Task: estimate the PBEsol (partly with r2SCAN force constants) + T-matrix result for a magnesium atom occupying a gallium lattice site in corundum-type gallium oxide (charge state +1) (remark: not checked against measurements; the defect's scattering is probably a little low; a charged defect's resonance can depend on the cell's size).
Answer: frequency of the lowest phonon-scattering resonance, sharp or broad, determined from scattering phase shifts 7.1 THz

Task: estimate the HSE06 hybrid DFT result for Fe on Ga's site next to In on Ga's site in wurtzite GaN (P63mc) (charge 0, spin 5/2, about Cs symmetry, nucleus: Fe with 4 N at 1.95 to 1.98 Å, part of the defect and with the most spin) (remark: transition-metal guests' couplings missed their lab check; the orbital term is left out, and may be large).
Answer: smallest-magnitude eigenvalue of the iron-57 hyperfine A-tensor -15.3 MHz, ⁵⁷Fe hyperfine principal value of intermediate magnitude -15.4 MHz, ⁵⁷Fe HFC tensor eigenvalue of greatest magnitude -15.6 MHz and ⁵⁷Fe Fermi contact hyperfine term due to core spin polarization -27.3 MHz

Task: estimate the r2SCAN-D4//ωB97X-D3(BJ) result for the reactant complex of the gas-phase protolysis TiBr4 + CH3C(O)OH → Ti(CH3C(O)O)Br3 + HBr (singlet) (remark: not checked against measurements).
Answer: ΔH(298 K) relative to separated reactants -45.8 kJ/mol

Q: What does transition-state theory on RPBE with r2SCAN+rVV10's prefactor give for isolated Ta(ads) on biaxially strained Mo(110) (ε = −3%, compressive) (remark: not checked against measurements)?
A: The per-path rate constant for hopping in the lowest-barrier direction at 25 °C is 10000 s⁻¹, the per-path rate constant for hopping in the lowest-barrier direction at 100 °C is 440000 s⁻¹, the per-path rate constant for hopping in the lowest-barrier direction at 250 °C is 3.3e+07 s⁻¹ and the per-path rate constant for hopping in the lowest-barrier direction at 400 °C is 3.5e+08 s⁻¹.

Q: What does PBEsol on HSE06 geometries give for the beryllium–scandium complex (Be_Si–Sc_Si) in 4H-silicon carbide (4H polytype, charge -2, spin 1/2, on the hexagonal site of Si and the quasi-cubic site of Si, about Cs symmetry, nucleus: Sc with 5 C at 2.10 to 2.79 Å, part of the defect, 2.11 Å from the atom with the most spin) (remark: not checked against measurements)?
A: The ⁴⁵Sc quadrupolar coupling constant C_Q is 11.0 MHz.

Q: What does LAK on r2SCAN geometries give for an O atom (bonded to 2 In and 2 Zn; 2.68 Å from the defect) at an O vacancy (charge 0; the missing O was bonded to 2 In and 2 Zn; nearest metals In at 1.6 Å, Zn at 1.8 Å, In at 2.3 Å, Zn at 2.5 Å and Zn at 3.4 Å) in amorphous InGaZnO_x (In/Ga/Zn molar ratio 2/1/3) (remark: such values missed their lab check; a learned potential made the glass)?
A: The ¹⁷O NMR quadrupolar coupling parameter C_Q is -1.23 MHz.

Task: estimate the PBEsol on r2SCAN geometries result for magnesium interstitial in hydrogenated SiCN glass, 21 at.% hydrogen (net charge 0, mean of the cells) (remark: not checked against measurements; the glass is a bond-switching model; the guest binds to a flaw of the glass in some cells; a lower path may be missing; the glass settles at the lowest site, which raises the barrier).
Answer: diffusion barrier for 10 Å of travel starting at the global-minimum site 2.48 eV

Q: What does r2SCAN+rVV10 give for layered hexagonal (held flat) ZnS with Ca on 4.17% of the cation sites (stress-free, one quasi-random Zn46Ca2S48 cell) (remark: not checked against measurements)?
A: The relative energy with respect to the wurtzite phase is 317.8 meV per formula unit.

Task: estimate the r2SCAN on HSE06 geometries result for La on Hf's site next to S on O's site in monoclinic HfO2 (P21/c) (charge 0, spin 1/2, on the O site with 3 Hf at a mean 2.08 Å, about C1 symmetry, nucleus: O with 3 Hf at 2.10 to 2.15 Å, 2.55 Å from the atom with the most spin) (remark: this charge is never the stable one).
Answer: spin-up minus spin-down electron count in the atom's Voronoi cell 0.046 electrons

Q: What does ωB97M-V//ωB97X-D3(BJ) give for the gas-phase adduct of Ru(CH2CHCHCH2)(CO)2 with CH3CH2I preceding oxidative addition to form Ru(CH2CHCHCH2)(C2H5)I(CO)2 (S = 0) (remark: not checked against measurements)?
A: The ΔH(298 K) relative to separated reactants is -86.5 kJ/mol.

Q: What does r2SCAN+rVV10 give for the reaction O-H* + O-Mg(OH)* → (O)2Mg* + H2O (condensation; following O-H* + MgCp2 → O-Mg(C5H5)* + CpH and then O-Mg(C5H5)* + H2O → O-Mg(OH)* + CpH; the grafted Mg is bonded to one O and two OH of the surface) on α-Al2O3(0001) hydroxylated to 15.3 bridging OH/nm² (simulation cell of area 1.37 nm²)?
A: The position of the slab's highest filled level on the vacuum scale following the reaction and release of any volatile product is -5.29 eV, the vacuum-aligned lowest empty level of the slab after reaction and purge of any gaseous product is -0.69 eV and the Δμ_⊥ per cell after the step vs. the surface before it (positive outward, any gas product removed) is 0.37 e Å.

Q: What does HISS give for interstitial H near the interface of SiO2 on Si0.5Ge0.5(001) strained to Si (0.6 Å into the amorphous SiO2 from interface 1, bonded to 1 Si at charge +1, bonded to 1 Si at charge -1) (remark: one site in one model; one charge is only metastable; includes a wider rearrangement of the stack; its rebonding leaves an atom further out short of a bond; the same calculation in HSE06 missed its lab check)?
A: The E_t − E_v (0/-1), Si0.5Ge0.5 is 1.01 eV.

Task: estimate the r2SCAN+rVV10 result for Ta(NMe2)5 adsorbed on bare TiN(111), ending in Ti (molecular adsorbate, areal density 0.68 nm⁻²) (remark: the slab's magnetism is unchecked; the slab's magnetism is probably much exaggerated; at best metastable, as a reacted form is lower in r2SCAN+rVV10).
Answer: minimum H-Ti distance between adsorbate H and surface Ti 2.19 angstrom, largest change in C-H bond length on adsorption 0.036 angstrom, largest change in Ta-N bond length on adsorption 0.033 angstrom and largest change in C-N bond length on adsorption -0.014 angstrom

Task: estimate the r2SCAN meta-GGA result for diffusion of the Sn_B-V_B complex in cubic BN (boron nitride) (F-43m, cubic) (path: the lowest for long-range travel, charge -2) (remark: not checked against measurements).
Answer: migration barrier at a hydrostatic volumetric strain of -1.5% 4.204 eV, migration barrier at a hydrostatic volumetric strain of +1.5% 4.105 eV, activation energy for migration in the most favorable orientation, (001) biaxial strain of -2% 4.300 eV, activation energy for migration in the most favorable orientation, (001) biaxial strain of +2% 4.007 eV, diffusion barrier for the most favourable orientation under uniaxial [110] loading, strain -1% 4.295 eV and diffusion barrier for the most favourable orientation under uniaxial [110] loading, strain +1% 4.083 eV

Q: What does harmonic transition-state theory on optB88-vdW//rev-vdW-DF2 give for scission of surface-bound Al(CH3)3Cl into surface-bound Al(CH3)2Cl and CH3 on Ru(0001) (remark: the same calculation in rev-vdW-DF2 missed its lab check on barriers; a bond is so stretched that an adsorbate may be little more than its pieces)?
A: The log10 of the forward rate coefficient in s⁻¹ at 200 °C is 11.2, the log10 of the forward rate coefficient in s⁻¹ at 300 °C is 11.5 and the log10 of the forward rate coefficient in s⁻¹ at 400 °C is 11.7.

Q: What does r2SCAN meta-GGA give for a Ga atom (bonded to 5 O; 3.89 Å from the defect) at an O vacancy with one H 2.8 Å away (charge -1; as H on metal; the missing O was bonded to 2 In and 2 Ga; the metals nearest to the vacant site are In at 1.8 Å, Ga at 1.9 Å, In at 2.2 Å, Ga at 2.5 Å and Ga at 3.6 Å) in amorphous oxide of In and Ga in the atomic ratio 2:1 (remark: such values missed their lab check; a learned potential made the glass; metals trap two of the electrons, and in HSE06 such forms are almost never as stable as charge +1; includes a lasting rearrangement of the glass)?
A: The gallium-71 quadrupolar coupling C_Q is -16.7 MHz and the asymmetry parameter of the nuclear quadrupole interaction is 0.38.